Relaxed structures from a DFT study of CoCp(CO)2 adsorbed on fluorinated monoclinic ZrO2(-111), with 18.0 F per nm²

They can include metastable forms and reference structures, such as a clean host or a free molecule. Learned potentials proposed many of the starting structures, and made any amorphous part.

A slab (C7CoF48H5O50Zr36), relaxed in r2SCAN+rVV10 with the first 48 atoms held:
147
Lattice="11.9703 0 0 -4.9808 11.1149 0 0 0 32" pbc="T T F"
F 9.416 1.998 5.005
F 3.769 5.708 5.004
F -1.879 9.416 5
F 6.556 1.361 5.582
F 0.907 5.067 5.582
F 7.224 8.771 5.582
F 2.499 2.95 5.812
F 8.819 6.657 5.812
F 3.168 10.36 5.813
F -0.054 2.424 5.918
F 6.268 6.127 5.92
F 0.618 9.832 5.919
F 1.662 0.015 6.116
F 7.983 3.722 6.116
F 2.332 7.427 6.116
F 10.669 0.321 6.457
F 5.018 4.027 6.457
F -0.633 7.733 6.457
Zr 9.733 2.516 6.792
Zr 4.082 6.221 6.792
Zr -1.568 9.925 6.79
O 4.276 0.652 6.855
O -1.375 4.358 6.854
O 4.945 8.062 6.856
Zr 6.382 0.217 7.083
Zr 0.731 3.923 7.081
Zr 7.05 7.628 7.082
Zr 3.832 2.529 7.253
Zr -1.818 6.235 7.253
Zr 4.502 9.94 7.253
F 8.421 0.907 7.529
F 2.77 4.612 7.528
F -2.88 8.319 7.529
Zr 0.495 0.382 7.725
Zr 6.815 4.087 7.724
Zr 1.165 7.793 7.724
F 1.828 2.098 7.913
F 8.149 5.802 7.914
F 2.499 9.507 7.915
O 5.924 2.207 7.965
O 0.273 5.912 7.965
O 6.593 9.617 7.966
O -0.662 2.122 8.224
O 5.658 5.827 8.225
O 0.008 9.533 8.225
O 8.57 3.279 8.473
O 2.92 6.984 8.473
O -2.73 10.69 8.473
O 3.852 2.955 9.201
O -1.794 6.683 9.19
O 4.516 10.367 9.217
O 1.006 3.953 9.516
O 7.322 7.662 9.521
O 6.674 0.238 9.551
O 0.221 0.294 9.843
O 6.547 3.983 9.841
O 0.898 7.705 9.843
Zr -0.106 5.731 10.134
Zr 5.55 2.026 10.154
Zr 6.226 9.44 10.152
O 4.254 0.466 10.311
Zr -0.283 2.373 10.335
O -1.415 4.165 10.271
Zr 6.037 6.067 10.313
O 4.926 7.871 10.334
Zr 0.4 9.78 10.36
Zr 8.616 3.533 10.527
O 4.059 5.445 10.527
Zr 2.955 7.248 10.53
Zr -2.689 10.96 10.542
O 9.722 1.727 10.579
O -1.563 9.155 10.579
Zr 2.792 3.877 10.748
Zr -2.86 7.59 10.743
Zr 8.441 0.142 10.798
O 1.775 1.919 11.024
O 8.095 5.61 11.006
O 2.46 9.296 11.082
O 7.324 1.945 11.418
O 1.657 5.664 11.376
O -3.963 9.386 11.371
O 4.51 2.969 11.696
O -1.195 6.604 11.68
O 5.146 10.321 11.736
O -0.224 2.747 12.391
O 6.029 6.224 12.385
O 0.468 10.107 12.42
O 8.95 3.783 12.645
O 3.297 7.399 12.642
O 2.643 0.121 12.652
O 2.409 3.717 12.908
O -3.275 7.388 12.871
F 0.159 0.157 12.957
F 0.76 7.523 13.004
O 3.085 11.054 12.997
Zr 1.493 1.854 13.127
Zr 7.82 5.514 13.103
F 6.501 3.759 13.239
Zr 2.159 9.175 13.206
F 6.296 8.628 13.318
F 5.523 1.398 13.469
F -0.112 5.093 13.476
Zr 7.704 1.956 13.667
Zr 4.436 3.403 13.72
Zr 1.982 5.747 13.663
Zr -1.245 7.094 13.674
Zr -3.653 9.406 13.746
Zr 5.212 10.77 13.724
O 9.772 1.568 13.833
O -1.562 9.023 13.843
Zr -1.406 3.434 14.125
O 4.01 5.321 14.05
Zr 4.949 7.093 14.054
Zr -0.741 10.862 14.109
F 4.059 9.137 14.314
F 3.221 1.878 14.439
F -2.417 5.536 14.424
F 6.725 6.011 14.741
F 0.319 2.189 14.753
F 1.018 9.7 14.793
F 2.447 7.378 14.861
F 8.481 3.362 14.988
F 6.712 10.216 15.014
F -2.837 10.843 14.982
F -3.629 8.192 15.239
F 7.226 1.083 15.285
F 1.715 4.734 15.259
F -0.185 6.912 15.283
F 5.335 3.2 15.402
F 4.505 0.196 15.934
F -1.077 3.895 15.924
F 5.064 7.445 15.911
O 4.549 11.084 15.975
H 1.133 8.45 16.942
C 4.075 10.489 16.875
H 1.157 11.089 17.503
C 1.492 8.903 17.852
Co 3.438 9.61 18.149
C 1.516 10.307 18.154
C 4.953 8.848 18.499
O 5.952 8.35 18.745
C 2.087 8.229 18.931
H 2.265 7.167 18.997
C 2.073 10.484 19.459
C 2.454 9.209 19.928
H 7.203 0.31 19.963
H 2.947 8.995 20.863

A slab (C7CoF48H5O50Zr36), relaxed in r2SCAN+rVV10 with the first 48 atoms held:
147
Lattice="11.9703 0 0 -4.9808 11.1149 0 0 0 32" pbc="T T F"
F 9.416 1.998 5.005
F 3.769 5.708 5.004
F -1.879 9.416 5
F 6.556 1.361 5.582
F 0.907 5.067 5.582
F 7.224 8.771 5.582
F 2.499 2.95 5.812
F 8.819 6.657 5.812
F 3.168 10.36 5.813
F -0.054 2.424 5.918
F 6.268 6.127 5.92
F 0.618 9.832 5.919
F 1.662 0.015 6.116
F 7.983 3.722 6.116
F 2.332 7.427 6.116
F 10.669 0.321 6.457
F 5.018 4.027 6.457
F -0.633 7.733 6.457
Zr 9.733 2.516 6.792
Zr 4.082 6.221 6.792
Zr -1.568 9.925 6.79
O 4.276 0.652 6.855
O -1.375 4.358 6.854
O 4.945 8.062 6.856
Zr 6.382 0.217 7.083
Zr 0.731 3.923 7.081
Zr 7.05 7.628 7.082
Zr 3.832 2.529 7.253
Zr -1.818 6.235 7.253
Zr 4.502 9.94 7.253
F 8.421 0.907 7.529
F 2.77 4.612 7.528
F -2.88 8.319 7.529
Zr 0.495 0.382 7.725
Zr 6.815 4.087 7.724
Zr 1.165 7.793 7.724
F 1.828 2.098 7.913
F 8.149 5.802 7.914
F 2.499 9.507 7.915
O 5.924 2.207 7.965
O 0.273 5.912 7.965
O 6.593 9.617 7.966
O -0.662 2.122 8.224
O 5.658 5.827 8.225
O 0.008 9.533 8.225
O 8.57 3.279 8.473
O 2.92 6.984 8.473
O -2.73 10.69 8.473
O 3.851 2.957 9.202
O -1.795 6.677 9.191
O 4.518 10.371 9.214
O 6.669 0.246 9.545
O 1.008 3.948 9.515
O 7.32 7.657 9.514
O 0.221 0.291 9.843
O 6.548 3.987 9.841
O 0.895 7.702 9.841
Zr -0.091 5.723 10.124
Zr 5.545 2.029 10.152
Zr 6.221 9.437 10.151
O 4.25 0.464 10.311
Zr -0.281 2.368 10.334
O -1.408 4.168 10.287
Zr 6.033 6.066 10.32
O 4.924 7.87 10.33
Zr 0.396 9.782 10.35
Zr 8.615 3.54 10.528
O 4.061 5.444 10.53
Zr 2.952 7.242 10.538
Zr -2.692 10.951 10.542
O 9.719 1.733 10.569
O -1.566 9.149 10.578
Zr -2.873 7.589 10.735
Zr 8.441 0.154 10.785
Zr 2.79 3.88 10.761
O 1.783 1.908 11.027
O 8.094 5.614 11.016
O 2.455 9.307 11.057
O 7.324 1.954 11.412
O 1.661 5.66 11.375
O -3.969 9.373 11.364
O 4.505 2.965 11.7
O -1.187 6.617 11.67
O 5.142 10.322 11.735
O -0.237 2.69 12.386
O 6.033 6.241 12.393
O 0.459 10.109 12.414
O 8.948 3.789 12.649
O 3.301 7.434 12.639
O 2.645 0.086 12.662
O 2.392 3.705 12.91
O -3.256 7.386 12.875
F 0.799 7.538 12.95
F 0.17 0.127 12.956
O 3.082 11.068 12.973
Zr 1.494 1.835 13.124
Zr 7.814 5.522 13.121
F 6.493 3.76 13.231
Zr 2.176 9.198 13.168
F 6.285 8.629 13.336
F -0.116 5.018 13.376
F 5.526 1.39 13.47
Zr -1.197 7.068 13.622
Zr 7.695 1.962 13.664
Zr 4.425 3.393 13.723
Zr 1.935 5.73 13.745
Zr 5.219 10.765 13.724
O 9.759 1.56 13.836
Zr -3.65 9.381 13.769
O -1.537 8.974 13.907
O 3.996 5.308 14.032
Zr -1.407 3.415 14.114
Zr 4.917 7.09 14.071
Zr -0.733 10.838 14.106
F 4.039 9.164 14.329
F 3.22 1.855 14.437
F -2.38 5.554 14.424
F 0.31 2.158 14.747
F 6.702 5.976 14.75
F 1.034 9.649 14.781
F 2.596 7.292 14.915
F 8.481 3.371 14.985
F 6.721 10.227 15.019
F -2.811 10.805 15.004
F 0.099 6.713 15.096
F 7.242 1.067 15.277
F 1.747 4.6 15.27
F 8.296 8.175 15.258
F 5.339 3.193 15.398
F 4.547 0.192 15.921
F -1.054 3.907 15.901
F 5.136 7.514 15.906
O 4.573 11.102 15.995
H 1.257 8.332 16.94
C 4.114 10.499 16.895
H 1.165 10.975 17.457
C 1.581 8.812 17.849
C 1.543 10.219 18.127
Co 3.491 9.599 18.163
C 5.025 8.878 18.517
O 6.036 8.403 18.762
H 2.407 7.129 19.039
C 2.186 8.181 18.951
C 2.071 10.441 19.437
H 7.154 0.281 19.926
C 2.493 9.192 19.936
H 2.979 9.014 20.883

A slab (C7CoF48H5O50Zr36), relaxed in r2SCAN+rVV10 with the first 48 atoms held:
147
Lattice="11.9703 0 0 -4.9808 11.1149 0 0 0 32" pbc="T T F"
F 9.416 1.998 5.005
F 3.769 5.708 5.004
F -1.879 9.416 5
F 6.556 1.361 5.582
F 0.907 5.067 5.582
F 7.224 8.771 5.582
F 2.499 2.95 5.812
F 8.819 6.657 5.812
F 3.168 10.36 5.813
F -0.054 2.424 5.918
F 6.268 6.127 5.92
F 0.618 9.832 5.919
F 1.662 0.015 6.116
F 7.983 3.722 6.116
F 2.332 7.427 6.116
F 10.669 0.321 6.457
F 5.018 4.027 6.457
F -0.633 7.733 6.457
Zr 9.733 2.516 6.792
Zr 4.082 6.221 6.792
Zr -1.568 9.925 6.79
O 4.276 0.652 6.855
O -1.375 4.358 6.854
O 4.945 8.062 6.856
Zr 6.382 0.217 7.083
Zr 0.731 3.923 7.081
Zr 7.05 7.628 7.082
Zr 3.832 2.529 7.253
Zr -1.818 6.235 7.253
Zr 4.502 9.94 7.253
F 8.421 0.907 7.529
F 2.77 4.612 7.528
F -2.88 8.319 7.529
Zr 0.495 0.382 7.725
Zr 6.815 4.087 7.724
Zr 1.165 7.793 7.724
F 1.828 2.098 7.913
F 8.149 5.802 7.914
F 2.499 9.507 7.915
O 5.924 2.207 7.965
O 0.273 5.912 7.965
O 6.593 9.617 7.966
O -0.662 2.122 8.224
O 5.658 5.827 8.225
O 0.008 9.533 8.225
O 8.57 3.279 8.473
O 2.92 6.984 8.473
O -2.73 10.69 8.473
O 3.851 2.955 9.199
O -1.796 6.681 9.192
O 4.519 10.369 9.217
O 6.673 0.239 9.549
O 1.006 3.952 9.515
O 7.323 7.661 9.524
O 0.221 0.293 9.844
O 6.548 3.985 9.84
O 0.897 7.704 9.843
Zr -0.105 5.731 10.134
Zr 5.549 2.026 10.151
Zr 6.226 9.44 10.155
O 4.252 0.466 10.312
Zr -0.282 2.373 10.337
O -1.413 4.166 10.274
Zr 6.037 6.068 10.316
O 4.925 7.872 10.331
Zr 0.398 9.781 10.357
Zr 8.616 3.536 10.525
O 4.06 5.445 10.528
Zr 2.955 7.246 10.528
Zr -2.69 10.958 10.545
O 9.722 1.729 10.581
O -1.565 9.155 10.576
Zr 2.793 3.875 10.747
Zr -2.859 7.589 10.748
Zr 8.444 0.143 10.793
O 1.776 1.917 11.026
O 8.095 5.609 11.012
O 2.461 9.298 11.073
O 7.324 1.948 11.41
O 1.657 5.661 11.376
O -3.965 9.383 11.375
O 4.509 2.967 11.691
O -1.188 6.609 11.683
O 5.146 10.321 11.743
O -0.227 2.741 12.393
O 6.032 6.242 12.386
O 0.466 10.103 12.415
O 8.95 3.777 12.644
O 3.294 7.401 12.637
O 2.636 0.113 12.66
O 2.41 3.71 12.907
O -3.274 7.387 12.875
F 0.154 0.157 12.96
F 0.772 7.515 13.027
O 3.085 11.061 12.988
Zr 1.492 1.848 13.129
Zr 7.817 5.516 13.11
F 6.496 3.763 13.223
Zr 2.157 9.184 13.189
F 6.292 8.633 13.335
F 5.516 1.393 13.457
F -0.111 5.089 13.477
Zr 7.711 1.968 13.642
Zr 4.438 3.389 13.719
Zr 1.988 5.733 13.66
Zr -1.24 7.093 13.678
Zr -3.651 9.409 13.749
Zr 5.207 10.764 13.738
O -1.558 9.021 13.844
O 9.775 1.563 13.861
O 4.02 5.311 14.036
Zr -1.404 3.433 14.132
Zr 4.938 7.091 14.056
Zr -0.733 10.857 14.131
F 4.043 9.132 14.302
F 3.221 1.868 14.446
F -2.415 5.537 14.424
F 6.713 6.005 14.744
F 0.324 2.194 14.757
F 1.018 9.676 14.784
F 2.507 7.325 14.881
F 8.475 3.375 14.979
F 6.718 10.232 15.02
F -2.824 10.832 14.997
F -3.626 8.194 15.243
F 7.209 1.111 15.254
F 1.719 4.718 15.256
F -0.179 6.902 15.289
F 5.341 3.204 15.396
F -1.082 3.894 15.93
F 5.093 7.494 15.91
F 4.519 0.167 15.954
O 4.509 10.996 16
C 3.758 10.635 16.834
H 1.419 7.832 16.955
H 3.948 7.729 17.874
C 1.782 8.287 17.863
C 6.887 0.648 18.021
Co 2.638 10.192 18.001
O 6.397 1.679 18.074
C 3.126 8.234 18.356
H 0.007 9.372 18.637
C 1.042 9.088 18.75
C 3.193 8.955 19.59
C 1.917 9.505 19.823
H 4.071 9.094 20.199
H 1.636 10.143 20.645

A slab (C7CoF48H5O50Zr36), relaxed in r2SCAN+rVV10 with the first 48 atoms held:
147
Lattice="11.9703 0 0 -4.9808 11.1149 0 0 0 32" pbc="T T F"
F 9.416 1.998 5.005
F 3.769 5.708 5.004
F -1.879 9.416 5
F 6.556 1.361 5.582
F 0.907 5.067 5.582
F 7.224 8.771 5.582
F 2.499 2.95 5.812
F 8.819 6.657 5.812
F 3.168 10.36 5.813
F -0.054 2.424 5.918
F 6.268 6.127 5.92
F 0.618 9.832 5.919
F 1.662 0.015 6.116
F 7.983 3.722 6.116
F 2.332 7.427 6.116
F 10.669 0.321 6.457
F 5.018 4.027 6.457
F -0.633 7.733 6.457
Zr 9.733 2.516 6.792
Zr 4.082 6.221 6.792
Zr -1.568 9.925 6.79
O 4.276 0.652 6.855
O -1.375 4.358 6.854
O 4.945 8.062 6.856
Zr 6.382 0.217 7.083
Zr 0.731 3.923 7.081
Zr 7.05 7.628 7.082
Zr 3.832 2.529 7.253
Zr -1.818 6.235 7.253
Zr 4.502 9.94 7.253
F 8.421 0.907 7.529
F 2.77 4.612 7.528
F -2.88 8.319 7.529
Zr 0.495 0.382 7.725
Zr 6.815 4.087 7.724
Zr 1.165 7.793 7.724
F 1.828 2.098 7.913
F 8.149 5.802 7.914
F 2.499 9.507 7.915
O 5.924 2.207 7.965
O 0.273 5.912 7.965
O 6.593 9.617 7.966
O -0.662 2.122 8.224
O 5.658 5.827 8.225
O 0.008 9.533 8.225
O 8.57 3.279 8.473
O 2.92 6.984 8.473
O -2.73 10.69 8.473
O 3.85 2.962 9.213
O -1.8 6.664 9.201
O 4.524 10.381 9.191
O 6.652 0.246 9.515
O 1.016 3.952 9.541
O 7.328 7.65 9.514
O 0.225 0.293 9.841
O 6.541 3.996 9.843
O 0.898 7.694 9.84
Zr -0.108 5.735 10.148
Zr 6.232 9.428 10.122
Zr 5.553 2.026 10.15
O 4.255 0.461 10.328
O -1.404 4.17 10.31
Zr 6.04 6.071 10.334
O 4.915 7.872 10.287
Zr 0.383 9.773 10.324
Zr -0.275 2.374 10.35
Zr 8.608 3.541 10.546
Zr 2.966 7.248 10.523
O -1.585 9.149 10.535
Zr -2.698 10.947 10.54
O 9.734 1.74 10.581
O 4.069 5.438 10.572
Zr 8.427 0.179 10.736
Zr 2.791 3.858 10.778
Zr -2.861 7.587 10.762
O 8.102 5.612 11.031
O 2.446 9.317 11.023
O 1.786 1.901 11.051
O 7.331 1.962 11.364
O 1.673 5.662 11.403
O -3.988 9.364 11.37
O 4.475 2.913 11.735
O -1.149 6.669 11.697
O 5.135 10.324 11.666
O -0.207 2.709 12.412
O 6.076 6.384 12.39
O 0.394 9.967 12.399
O 2.632 0.027 12.635
O 3.307 7.482 12.643
O 8.96 3.785 12.675
F 0.138 0.135 12.935
F 6.488 3.836 12.942
O -3.259 7.408 12.908
O 3.069 11.095 12.879
O 2.42 3.67 12.963
Zr 7.815 5.54 13.127
Zr 2.168 9.229 13.129
Zr 1.51 1.795 13.159
F 0.838 7.473 13.201
F 5.62 1.235 13.36
F 6.208 8.712 13.354
F -0.123 5.101 13.464
Zr 2.049 5.679 13.636
Zr 5.139 10.775 13.612
Zr 4.552 3.349 13.725
Zr -1.225 7.096 13.717
Zr 7.664 1.981 13.772
Zr -3.718 9.433 13.763
O 9.776 1.561 13.911
O 4.109 5.262 13.897
O -1.647 9.009 14.021
Zr -1.386 3.427 14.129
Zr 4.917 7.121 14.108
Zr -0.738 10.799 14.08
F 3.365 1.753 14.309
F -2.426 5.56 14.442
F 3.952 9.267 14.417
F 0.371 2.229 14.775
F 6.633 5.868 14.754
F 1.051 9.67 14.759
F -3.018 10.977 14.923
F 6.075 2.867 15.017
F 8.525 3.382 15.027
F 2.798 7.127 14.957
F 6.465 10.383 15.061
F 7.623 0.778 15.263
F 1.591 4.797 15.257
F 8.084 8.276 15.268
F -0.283 6.916 15.389
F 4.482 0.132 15.905
F -1.051 3.918 15.928
F 5.273 7.649 15.889
O 3.859 3.519 16.017
C 3.728 4.289 16.893
H 1.55 7.131 17.08
H 0.875 4.654 17.828
C 1.877 6.644 17.983
Co 3.555 5.398 18.139
C 5.258 5.682 18.246
O 6.386 5.867 18.313
C 1.523 5.315 18.385
C 2.769 7.152 18.944
H 3.262 8.111 18.912
C 2.154 5.03 19.637
C 2.944 6.149 19.97
H 2.079 4.11 20.195
H 3.587 6.242 20.831

A slab (C7CoF48H5O50Zr36), relaxed in r2SCAN+rVV10 with the first 48 atoms held:
147
Lattice="11.9703 0 0 -4.9808 11.1149 0 0 0 32" pbc="T T F"
F 9.416 1.998 5.005
F 3.769 5.708 5.004
F -1.879 9.416 5
F 6.556 1.361 5.582
F 0.907 5.067 5.582
F 7.224 8.771 5.582
F 2.499 2.95 5.812
F 8.819 6.657 5.812
F 3.168 10.36 5.813
F -0.054 2.424 5.918
F 6.268 6.127 5.92
F 0.618 9.832 5.919
F 1.662 0.015 6.116
F 7.983 3.722 6.116
F 2.332 7.427 6.116
F 10.669 0.321 6.457
F 5.018 4.027 6.457
F -0.633 7.733 6.457
Zr 9.733 2.516 6.792
Zr 4.082 6.221 6.792
Zr -1.568 9.925 6.79
O 4.276 0.652 6.855
O -1.375 4.358 6.854
O 4.945 8.062 6.856
Zr 6.382 0.217 7.083
Zr 0.731 3.923 7.081
Zr 7.05 7.628 7.082
Zr 3.832 2.529 7.253
Zr -1.818 6.235 7.253
Zr 4.502 9.94 7.253
F 8.421 0.907 7.529
F 2.77 4.612 7.528
F -2.88 8.319 7.529
Zr 0.495 0.382 7.725
Zr 6.815 4.087 7.724
Zr 1.165 7.793 7.724
F 1.828 2.098 7.913
F 8.149 5.802 7.914
F 2.499 9.507 7.915
O 5.924 2.207 7.965
O 0.273 5.912 7.965
O 6.593 9.617 7.966
O -0.662 2.122 8.224
O 5.658 5.827 8.225
O 0.008 9.533 8.225
O 8.57 3.279 8.473
O 2.92 6.984 8.473
O -2.73 10.69 8.473
O 3.851 2.959 9.201
O -1.797 6.673 9.195
O 4.52 10.374 9.205
O 6.66 0.243 9.523
O 1.008 3.945 9.514
O 7.32 7.658 9.509
O 0.223 0.289 9.841
O 6.543 3.989 9.84
O 0.893 7.697 9.839
Zr 5.558 2.021 10.13
Zr -0.092 5.723 10.125
Zr 6.222 9.431 10.132
O 4.254 0.462 10.318
Zr -0.284 2.363 10.338
O -1.401 4.167 10.294
Zr 6.032 6.067 10.33
O 4.92 7.871 10.319
Zr 0.387 9.771 10.342
Zr 8.609 3.543 10.542
Zr 2.954 7.243 10.543
Zr -2.693 10.952 10.542
O 9.722 1.737 10.566
O 4.065 5.439 10.553
O -1.579 9.147 10.563
Zr -2.88 7.587 10.738
Zr 8.422 0.175 10.764
Zr 2.77 3.881 10.753
O 1.783 1.905 11.038
O 8.088 5.622 11.017
O 2.449 9.31 11.039
O 7.325 1.958 11.383
O 1.668 5.66 11.372
O -3.98 9.37 11.368
O 4.484 2.942 11.687
O -1.175 6.635 11.676
O 5.139 10.341 11.705
O -0.234 2.659 12.397
O 6.044 6.287 12.402
O 0.415 10.022 12.409
O 8.997 3.838 12.643
O 2.654 0.073 12.659
O 3.335 7.478 12.66
F 0.167 0.121 12.942
O 2.405 3.694 12.911
O -3.252 7.395 12.883
O 3.054 11.08 12.911
F 6.509 3.79 12.994
F 0.845 7.5 12.972
Zr 1.509 1.82 13.148
Zr 7.826 5.53 13.133
Zr 2.176 9.217 13.154
F 6.225 8.641 13.31
F 5.54 1.272 13.357
F -0.107 4.995 13.364
Zr 4.494 3.366 13.636
Zr -1.166 7.063 13.624
Zr 5.17 10.78 13.648
Zr 7.59 1.955 13.783
Zr 1.944 5.681 13.797
Zr -3.701 9.38 13.764
O 9.689 1.56 13.863
O 4.045 5.245 14.041
O -1.59 8.948 13.993
Zr -1.422 3.392 14.087
Zr 4.907 7.085 14.091
Zr -0.749 10.792 14.107
F 3.301 1.864 14.425
F -2.366 5.585 14.444
F 3.985 9.272 14.429
F 0.297 2.127 14.744
F 6.668 5.892 14.758
F 1.01 9.588 14.765
F 8.421 3.415 14.968
F 2.733 7.175 14.972
F 6.607 10.237 14.986
F -2.891 10.853 14.968
F 5.818 2.935 15.082
F 0.167 6.662 15.075
F 7.403 0.807 15.276
F 1.744 4.53 15.286
F 8.163 8.193 15.264
F 4.526 0.149 15.916
F -1.081 3.882 15.88
F 5.242 7.611 15.887
O 10.015 0.698 16.506
C 10.915 0.497 17.215
O 1.934 2.256 17.225
H 6.886 8.477 17.459
C 1.257 1.408 17.602
H -2.556 9.362 17.718
Co 0.301 0.086 18.151
C 7.268 9.114 18.241
C -3.384 9.578 18.375
C 6.489 9.698 19.304
H 5.431 9.548 19.452
C -3.342 10.453 19.519
H -2.469 10.986 19.862
C -4.63 10.491 20.116
H -4.914 11.051 20.992

A slab (C7CoF48H5O50Zr36), relaxed in r2SCAN+rVV10 with the first 48 atoms held:
147
Lattice="11.9703 0 0 -4.9808 11.1149 0 0 0 32" pbc="T T F"
F 9.416 1.998 5.005
F 3.769 5.708 5.004
F -1.879 9.416 5
F 6.556 1.361 5.582
F 0.907 5.067 5.582
F 7.224 8.771 5.582
F 2.499 2.95 5.812
F 8.819 6.657 5.812
F 3.168 10.36 5.813
F -0.054 2.424 5.918
F 6.268 6.127 5.92
F 0.618 9.832 5.919
F 1.662 0.015 6.116
F 7.983 3.722 6.116
F 2.332 7.427 6.116
F 10.669 0.321 6.457
F 5.018 4.027 6.457
F -0.633 7.733 6.457
Zr 9.733 2.516 6.792
Zr 4.082 6.221 6.792
Zr -1.568 9.925 6.79
O 4.276 0.652 6.855
O -1.375 4.358 6.854
O 4.945 8.062 6.856
Zr 6.382 0.217 7.083
Zr 0.731 3.923 7.081
Zr 7.05 7.628 7.082
Zr 3.832 2.529 7.253
Zr -1.818 6.235 7.253
Zr 4.502 9.94 7.253
F 8.421 0.907 7.529
F 2.77 4.612 7.528
F -2.88 8.319 7.529
Zr 0.495 0.382 7.725
Zr 6.815 4.087 7.724
Zr 1.165 7.793 7.724
F 1.828 2.098 7.913
F 8.149 5.802 7.914
F 2.499 9.507 7.915
O 5.924 2.207 7.965
O 0.273 5.912 7.965
O 6.593 9.617 7.966
O -0.662 2.122 8.224
O 5.658 5.827 8.225
O 0.008 9.533 8.225
O 8.57 3.279 8.473
O 2.92 6.984 8.473
O -2.73 10.69 8.473
O 3.851 2.956 9.2
O -1.796 6.681 9.192
O 4.518 10.368 9.217
O 6.673 0.239 9.549
O 1.006 3.952 9.516
O 7.323 7.661 9.524
O 0.221 0.293 9.844
O 6.548 3.985 9.84
O 0.897 7.704 9.843
Zr -0.105 5.731 10.134
Zr 5.548 2.026 10.151
Zr 6.226 9.44 10.155
O 4.252 0.466 10.312
Zr -0.282 2.373 10.337
O -1.413 4.166 10.274
Zr 6.037 6.068 10.315
O 4.925 7.872 10.332
Zr 0.398 9.781 10.357
Zr 8.616 3.536 10.524
O 4.06 5.445 10.528
Zr 2.955 7.246 10.529
Zr -2.689 10.958 10.545
O 9.722 1.728 10.581
O -1.565 9.155 10.576
Zr 2.793 3.875 10.748
Zr -2.859 7.589 10.747
Zr 8.444 0.143 10.793
O 1.776 1.917 11.026
O 8.095 5.608 11.012
O 2.461 9.297 11.074
O 7.325 1.948 11.41
O 1.657 5.661 11.376
O -3.964 9.384 11.375
O 4.509 2.967 11.691
O -1.188 6.609 11.682
O 5.146 10.322 11.743
O -0.227 2.741 12.393
O 6.033 6.241 12.386
O 0.466 10.104 12.415
O 8.951 3.776 12.644
O 3.293 7.4 12.638
O 2.636 0.114 12.66
O 2.41 3.711 12.908
O -3.274 7.387 12.875
F 0.154 0.158 12.961
F 0.772 7.515 13.027
O 3.085 11.061 12.989
Zr 1.492 1.849 13.129
Zr 7.818 5.515 13.109
F 6.497 3.763 13.223
Zr 2.157 9.184 13.19
F 6.293 8.634 13.333
F 5.517 1.394 13.458
F -0.111 5.09 13.479
Zr 7.712 1.968 13.643
Zr 4.438 3.39 13.72
Zr 1.988 5.735 13.662
Zr -1.241 7.094 13.677
Zr -3.65 9.41 13.748
Zr 5.207 10.764 13.738
O -1.558 9.022 13.843
O 9.775 1.563 13.863
O 4.02 5.312 14.039
Zr -1.404 3.433 14.132
Zr 4.94 7.091 14.053
Zr -0.733 10.858 14.13
F 4.044 9.131 14.3
F 3.221 1.868 14.446
F -2.415 5.537 14.424
F 6.715 6.003 14.743
F 0.325 2.196 14.757
F 1.018 9.678 14.784
F 2.502 7.329 14.883
F 8.475 3.376 14.978
F 6.719 10.231 15.019
F -2.824 10.832 14.997
F -3.625 8.194 15.242
F 7.211 1.111 15.256
F 1.72 4.72 15.258
F -0.183 6.903 15.29
F 5.342 3.205 15.396
F -1.083 3.894 15.931
F 5.1 7.497 15.906
F 4.519 0.169 15.954
O 4.508 10.992 16
C 3.758 10.628 16.833
H 1.301 7.878 16.976
H 3.866 7.684 17.773
C 1.72 8.306 17.872
C 6.889 0.639 18.024
Co 2.639 10.182 18
O 6.398 1.669 18.079
C 3.082 8.204 18.3
H 0.021 9.436 18.749
C 1.05 9.117 18.807
C 3.229 8.904 19.542
C 1.985 9.485 19.846
H 4.14 9.007 20.109
H 1.763 10.117 20.692
